First-principles data

Compound & Symmetry & Method & Cell volume per atom [Å³ per atom] \\
\hline
LaSb3Te6 & R3m & optB86b-vdW & 33.9 \\
rhombohedral CaNiO$_2$ & R-3m, #166 & r²SCAN+U & 11.1 \\
Li2SnSe2Cl2 & P-3m1 & DFT-r2SCAN & 23.6 \\
rhombohedral Tb$_4$Mn$_3$GeO$_{14}$ & R-3m, #166 & r²SCAN+rVV10 & 11.1 \\